σ-nickel pyrophosphate by r²SCAN+U => magnetization M 0.00 μB per atom